DFT results

formula & symmetry & theory & result \\
\hline
rhombohedral ZrTi3Se8 & R-3m, #166 & r2SCAN+rVV10 & electron occupation of the 4d subshell per zirconium atom 2.7; electron occupation of the 3d subshell per titanium atom 2.6; centre of gravity of the occupied Ti 3d states with respect to the Fermi energy -2.97 eV; electron occupation of the 4p subshell per selenium atom 4.5; centre of gravity of the occupied Se 4p states with respect to the Fermi energy -2.89 eV \\
orthorhombic BaZn(TeO3)Cl2 & Pnma, #62 & r²SCAN & electron occupation of the 5p subshell per tellurium atom 1.9; VBM-referenced center of mass of the occupied Te 5p partial DOS -3.77 eV; electron occupation of the 3p subshell per chlorine atom 5.7; VBM-referenced center of mass of the occupied Cl 3p partial DOS -1.17 eV; electron occupation of the 2p subshell per oxygen atom 5.1; VBM-referenced center of mass of the occupied O 2p partial DOS -2.21 eV \\
triclinic Mg2In3Sn2 & P-1, #2 & r²SCAN & electron occupation of the 5s subshell per indium atom 1.4; centre of gravity of the occupied In 5s states with respect to the Fermi energy -4.86 eV; electron occupation of the 5p subshell per indium atom 2.1; centre of gravity of the occupied In 5p states with respect to the Fermi energy -3.60 eV; electron occupation of the 5s subshell per tin atom 1.6; centre of gravity of the occupied Sn 5s states with respect to the Fermi energy -6.74 eV \\
monoclinic Ba2In2Bi2P & C2/m, #12 & r2SCAN+rVV10 & electron occupation of the 5p subshell per barium atom 6.0; centre of gravity of the occupied Ba 5p states with respect to the Fermi energy -13.91 eV; electron occupation of the 5s subshell per indium atom 1.3; centre of gravity of the occupied In 5s states with respect to the Fermi energy -5.26 eV; electron occupation of the 5p subshell per indium atom 2.0; electron occupation of the 6s subshell per bismuth atom 1.8 \\